Computed values

1. S2SeTeZn4 in I-42m: GGA-PBEsol electron effective mass 0.13 m_e
2. K2NbO6Ta in Pmm2, superlattice, 1/1 stacking: HSE06@PBE computed band gap 3.9 eV [lab value: KTa0.5Nb0.5O3 (alloy): band gap 3.6 eV]
3. Y2Ir2MgAl in Pmma, 2 + 2 superlattice: GGA-PBEsol electronic density of states near the Fermi level (within about 0.4 eV) 0.646 states/eV per atom
4. In2AlGaSb4 in Pm, 1 + 1 superlattice: r²SCAN volume per atom 32 Å^3/atom